DFT results

freestanding ZrO2 membrane with (101) faces and 8 cation layers, derived from the polar oIII polymorph (Pca2_1), polar axis c, with 5 H2O taken up on each face per 37 Å² cell; r²SCAN+rVV10 (remark: the same calculation in HSE06 missed its lab check; it may have no barrier to the lower form; some molecules are loosely bound and turn easily; sensitive to the arrangement of H; only metastable; the k-mesh can miss a band edge); IP (bulk VBM, P⁺ surface) 4.61 eV; E_vac − E_VBM(bulk) at the negative polar surface 8.19 eV
reaction Rh(hfac)(CO)2(g) + 9/2 HCHO(g) → Rh(s) + 3/2 C2H2(g) + 17/2 CO(g) + 1/2 H2(g) + 6 HF(g), hfac: hexafluoroacetylacetonate; ωB97M(2) with measured sublimation enthalpies (remark: the same calculation in ωB97M-V missed its lab check); ΔH_rxn(298 K) 1.78 eV